{"compound": "HfNi₄Zn", "space_group": "F4̄3m, cubic", "method": "r2SCAN meta-GGA", "density of states within about 0.2 eV of the Fermi level [states/eV per atom]": 0.659}
{"compound": "MnCoC₂", "space_group": "Pm, monoclinic", "method": "GGA-PBEsol", "density of states within about 0.2 eV of the Fermi level [states/eV per atom]": 0.710, "mean Fermi velocity [10⁵ m/s]": 2.388, "spin polarisation near the Fermi level [%]": 30.18, "largest spin moment on one atom [μB]": 1.756}
{"compound": "B2 nickel monoaluminide", "space_group": "Pm3̄m, cubic", "method": "LDA (VWN)", "density of states within about 0.2 eV of the Fermi level [states/eV per atom]": 0.409, "mean Fermi velocity [10⁵ m/s]": 7.439}
{"compound": "PtAgRu₆", "space_group": "P2/m, monoclinic", "method": "WC", "density of states within about 0.2 eV of the Fermi level [states/eV per atom]": 0.922}